learned potential, on a structure that it relaxed and DFT didn't predicts that Ga$_2$CoY(010) in Cmcm has an adsorption energy of N by a learned potential, on a structure that it relaxed and DFT didn't of -0.72 eV.